GGA-PBE run on PdAg2, (001) film, about 9 Å thick ({110} on the underlying cubic axes), with Li for the outermost Ag finished: density of states at the Fermi level = 0.255 states/eV per atom
r²SCAN run on VMoN2 (P6_3/mmc), (10-10)-oriented surface, 4.8 Å thin film finished: work function = 4.5 eV
GGA-PBEsol run on scheelite LuVO4, (0 0 1)-oriented surface, 11.0 Å thin film finished: electron affinity = 4.9 eV
vdW-DF-cx run on PdNi2 (P-3m1), (11-20)-oriented surface, 4.0 Å thin film finished: net moment = 0.6 μB/atom